Computed values

Crystal	Space group	Method	Density of electronic states g(E) within roughly 0.2 eV on either side of the Fermi level [states/eV per atom]
Y3Ru2In	No. 123	r2SCAN	0.505